Compound & Space group & Case & Method & Electron work function [eV] \\
\hline
TiCu & P-6m2 & (11-20) surface, 5.4 Å film & PBE & 3.26 \\